DFT results

r2SCAN meta-GGA run on CrO₄SiSr in C2/c, #15 finished: mean atomic volume = 13 Å^3/atom
r2SCAN meta-GGA run on C₃N₆Pr₂ in C2/m, #12 finished: mean atomic volume = 14 Å^3/atom